[r2SCAN+rVV10] α-quartz SiO2(0001) with 9.7 geminal silanols per nm², etch step (*O)SiF3 + HCl(g) + H2O(g) → *OH + H2O(g) + SiClF3(g) (HCl breaking the last Si-O back bond, with H2O as the proton's relay; once the site has reacted with 1 HF), 1.44 nm² cell (remark: not checked against measurements; a better way to the gas may need less): total desorption energy of the two gaseous products = 1.42 eV
[LAK on r2SCAN geometries] amorphous InGaZnO4 (cooled at 270 K/ps), O atom (of a hydroxyl; neighbours Ga at 2.01 Å (which has 4 O), Zn at 2.09 Å (5 O), In at 2.23 Å (5 O); H at 0.975 Å; 0.98 Å from the defect) at an O vacancy holding two H (charge +2; as one H on metal and a hydroxyl; the missing O was bonded to 2 In, 1 Ga and 1 Zn; nearest metals Ga at 1.7 Å, Zn at 2.2 Å, In at 2.3 Å, In at 2.3 Å and In at 3.7 Å) (remark: such values missed their lab check; a learned potential made the glass): ¹⁷O quadrupolar coupling constant C_Q = -6.04 MHz, EFG asymmetry parameter η = 0.42
[HSE] Σ33 (225)[1-10] symmetric tilt grain boundary in diamond-cubic Si (remark: from thin grains and few k-points, so it can be tenths of an eV off): calculated bandgap = 1.23 eV, highest filled level measured from the bulk valence band maximum = -0.07 eV, E_LUL − E_CBM,bulk = 0.03 eV
[r2SCAN+rVV10] a free-standing (001) film of 12 cation layers cut from tetragonal (P42/nmc) HfO2, indexed on a 3.6 × 3.6 × 5.2 Å cell, bare (remark: not checked against measurements; the k-mesh can miss a band edge): bulk-referenced electron affinity (average of the two surfaces) = 3.22 eV
[rev-vdW-DF2//r2SCAN+rVV10] clean Ru(0001), inhibitor layer of trichloro(propyl)silane (bound by Si(nPr)Cl3 → SiC3H7Cl* + 2 Cl*), 1.57 nm² supercell (remark: r2SCAN+rVV10 missed its lab check on layers' densities and losses; the first product reacted further): reaction energy per added molecule from 0 to 0.6 per nm² = -3.79 eV, reaction energy per added molecule from 0.6 to 1.3 per nm² = -3.71 eV, reaction energy per added molecule from 1.3 to 1.9 per nm² = -2.82 eV
[rev-vdW-DF2] HF_ads → F_ads + H_ads on the (321) surface of molybdenum (remark: not checked against measurements): reaction energy with each species adsorbed separately = -2.13 eV
[scalar-relativistic r2SCAN] an isolated pair of neutral Rb and Sb atoms, lowest electronic state found: ΔE from the lowest to the next-lowest electronic configuration found at R = 2.4 Å = 0.14 eV, ΔE from the lowest to the next-lowest electronic configuration found at R = 2.6 Å = 0.51 eV, ΔE from the lowest to the next-lowest electronic configuration found at R = 2.8 Å = 0.17 eV, ΔE from the lowest to the next-lowest electronic configuration found at R = 3 Å = 0.07 eV